First-principles data

- gaseous CoO(OH)⁺, quartet, cation of: hydroxooxocobalt: B2GP-PLYP-D3(BJ)//ωB97X-D3(BJ) (remark: the doublet is spin-contaminated, so the true gap may differ much; a ground state's spin is unsure) electronic energy of the doublet relative to the quartet 0.54 eV
- gas-phase dissociative electron attachment e⁻ + MoCp(NH2) → Mo(NH2)⁻ + Cp: ωB97M-V//ωB97X-D3(BJ) (remark: not checked against measurements) thermochemical threshold energy at 0 K 3.25 eV
- In2O3 (cubic, Ia-3) with a substitutional Si content of 9.5×10²⁰/cm³ (3.12% of In lattice sites), periodically repeated neutral dopants, site with 6 O neighbors and point symmetry -3, r2SCAN lattice constants of the pristine host, no SOC: TASK on r2SCAN geometries (remark: the same calculation in HSE06 missed its lab check; another form is close in energy, and other methods may prefer it) calculated change in the band gap on doping (between the host-like band edges) -0.127 eV
- ZnO:Y (P63mc, [Y] = 2.6×10²¹ cm⁻³, 6.25% of Zn sites), regularly spaced neutral dopants, constrained to the pristine r2SCAN cell, no SO coupling: r2SCAN (remark: the same calculation in HSE06 missed its lab check) rise of the absorption edge (undoped host with as many electrons in rigid bands) 1.998 eV, optical effective mass (undoped host with as many electrons in rigid bands) 0.584 m_e, unscreened plasma energy (undoped host with as many electrons in rigid bands) 2.50 eV